## sinoite (disilicon dinitride oxide), Pd interstitial migration, path: the lowest for long-range travel along one line, charge +1
HSE06 hybrid DFT results
remark: a rival form or path lies close; the supercell may bias an open shell's anisotropy; not checked against measurements
dE_m/dε for in-plane biaxial strain, (001) plane (ε > 0 in tension): -72 meV/%
strain coefficient of the migration energy under uniaxial tension along [100]: 1 meV/%

## monoclinic zirconium dioxide (space group #14), Mn interstitial migration, path: the lowest for long-range travel along one line, charge +2
r2SCAN meta-GGA results
remark: a change of spin could lower the barrier; a rival form or path lies close; the supercell may bias an open shell's anisotropy; not checked against measurements
dE_m/dε for in-plane biaxial strain, (001) plane (ε > 0 in tension): -47 meV/%
strain coefficient of the migration energy under uniaxial tension along [100]: 12 meV/%

## argutite (germania), W interstitial migration, path: the lowest for long-range travel along one line, charge +3
DFT (PBEsol) results
remark: a rival form or path lies close; the supercell may bias an open shell's anisotropy; not checked against measurements
dE_m/dε for in-plane biaxial strain, (001) plane (ε > 0 in tension): -121 meV/%
min. dE_m/dε over orientations (uniaxial stress ∥ [100], tensile ε > 0): -57 meV/%
max. dE_m/dε over orientations (uniaxial stress ∥ [100], tensile ε > 0): -4 meV/%

## fluorite calcium fluoride, N interstitial migration, path: the lowest for long-range travel, charge +1
HSE06 hybrid DFT results
remark: the supercell may bias an open shell's anisotropy; not checked against measurements
dE_m/dε for in-plane biaxial strain, (001) plane (ε > 0 in tension): 3 meV/%
min. dE_m/dε over orientations (uniaxial stress ∥ [110], tensile ε > 0): -18 meV/%
max. dE_m/dε over orientations (uniaxial stress ∥ [110], tensile ε > 0): 20 meV/%

## tetragonal rutile stannic oxide, N interstitial migration, path: the lowest for long-range travel along one line, charge +1
r2SCAN meta-GGA results
remark: a change of spin could lower the barrier; a rival form or path lies close; the supercell may bias an open shell's anisotropy; not checked against measurements
dE_m/dε for in-plane biaxial strain, (001) plane (ε > 0 in tension): 4 meV/%
min. dE_m/dε over orientations (uniaxial stress ∥ [100], tensile ε > 0): -10 meV/%
max. dE_m/dε over orientations (uniaxial stress ∥ [100], tensile ε > 0): 11 meV/%